DFT results

Formula, System, Functional, Remark, Result
amorphous InGaZnO4 of low density (5.24 g/cm³), "O atom (bonded to 2 In and 1 Zn; 2.56 Å from the defect) at an O vacancy holding one H (charge +1; as H on metal; the missing O was bonded to 1 In, 1 Ga and 1 Zn; nearest metals Ga at 1.6 Å, Zn at 2.1 Å, In at 2.5 Å, Zn at 3.0 Å and In at 3.6 Å)", DFT (r2SCAN), such values missed their lab check; a learned potential made the glass, nuclear quadrupole coupling constant C_Q of ¹⁷O -5.32 MHz; EFG tensor asymmetry 0.83
"amorphous multicomponent oxide with In, Ga and Zn cations in a mole ratio of 2:3:1", "O atom (neighbours Ga at 1.90 Å (which has 3 O), Zn at 1.94 Å (4 O), In at 2.13 Å (5 O); 1.94 Å from the defect) at an O vacancy (charge 0; the missing O was bonded to 2 In, 1 Ga and 1 Zn; nearest metals Ga at 1.6 Å, In at 1.7 Å, Zn at 2.1 Å, In at 2.5 Å and In at 3.5 Å)", HSE06 on r2SCAN geometries, such values missed their lab check; a learned potential made the glass, nuclear quadrupole coupling constant C_Q of ¹⁷O 4.63 MHz; EFG tensor asymmetry 0.64
"amorphous multicomponent oxide with In, Ga and Zn cations in a mole ratio of 1:1:2", "O atom (bonded to 2 Ga; to 1 In and 2 Ga without the defect; 2.71 Å from the defect) at an O vacancy holding one H (charge -1; as H on metal; the missing O was bonded to 1 In, 1 Ga and 2 Zn; nearest metals Zn at 2.0 Å, Ga at 2.0 Å, In at 2.1 Å, Zn at 2.3 Å and Zn at 3.4 Å)", DFT (r2SCAN), "such values missed their lab check; a learned potential made the glass; it may ionize in a larger cell; metals trap two of the electrons, and in HSE06 such forms are almost never as stable as charge +1", nuclear quadrupole coupling constant C_Q of ¹⁷O -4.65 MHz; EFG tensor asymmetry 0.77
amorphous In-Ga-Zn oxide (In:Ga:Zn = 2:1:1), "O atom (of a hydroxyl; neighbours Ga at 1.94 Å (which has 5 O), In at 2.20 Å (6 O); H at 0.985 Å; 0.99 Å from the defect) at interstitial H (charge -1; as a hydroxyl; nearest metals Ga at 2.5 Å, Ga at 2.6 Å, In at 2.7 Å, In at 2.7 Å and In at 2.8 Å)", HSE06 on r2SCAN geometries, "such values missed their lab check; a learned potential made the glass; metals trap two of the electrons, and in HSE06 such forms are almost never as stable as charge +1; includes a lasting rearrangement of the glass", nuclear quadrupole coupling constant C_Q of ¹⁷O -4.60 MHz; EFG tensor asymmetry 0.76
amorphous In-Ga-Zn oxide (In:Ga:Zn = 2:2:1), "O atom (bonded to 2 In, 1 Ga and 1 Zn at 1.86 to 2.32 Å), defect-free, quenched sample 3", r2SCAN with semicore states, such values missed their lab check; a learned potential made the glass, nuclear quadrupole coupling constant C_Q of ¹⁷O -1.62 MHz
"amorphous multicomponent oxide with In, Ga and Zn cations in a mole ratio of 5:1:6", "O atom (bonded to 4 Zn; 1.83 Å from the defect) at an O vacancy (charge +2; the missing O was bonded to 1 In and 3 Zn; nearest metals Zn at 1.8 Å, Zn at 2.4 Å, Zn at 2.5 Å, Zn at 2.9 Å and In at 3.2 Å)", HSE06 on r2SCAN geometries, such values missed their lab check; a learned potential made the glass, nuclear quadrupole coupling constant C_Q of ¹⁷O -3.95 MHz
"amorphous multicomponent oxide with In, Ga and Zn cations in a mole ratio of 3:1:2", "O atom (bonded to 3 In and 1 Ga at 1.87 to 2.49 Å), defect-free quenched configuration #4", DFT (r2SCAN), such values missed their lab check; a learned potential made the glass, nuclear quadrupole coupling constant C_Q of ¹⁷O -3.23 MHz; EFG tensor asymmetry 0.34